DFT results

| formula | case | method | remark | initial-state O 1s binding-energy shift (relative to its element's mean in the defect-free film) [eV] | initial-state O 1s binding-energy shift (relative to the same atom without the defect) [eV] |
|---|---|---|---|---|---|
| low-density a-InGaZnO₄ model with ρ = 4.75 g·cm⁻³ | O atom (bonded to 4 In; 3.17 Å from the defect) at interstitial H (charge +1; as a hydroxyl; nearest metals In at 2.7 Å, In at 2.8 Å, Zn at 2.9 Å, In at 3.2 Å and In at 3.6 Å) | r2SCAN | not checked against measurements; a learned potential made the glass; includes a lasting rearrangement of the glass; without the cell's charged background, about 0.2 eV higher per unit of positive charge; with the core hole its sign may differ | 0.47 | 0.36 |